{"formula": "monoclinic In₄GaAlNP₅", "sg": "Cm", "xc": "DFT-PBEsol", "remark": "doubtful: the cell and its end members may not have kept one structure", "mixing enthalpy with respect to Cm In₅AlNP₅ and Cm Ga₅AlNP₅ [meV per atom]": 51.20}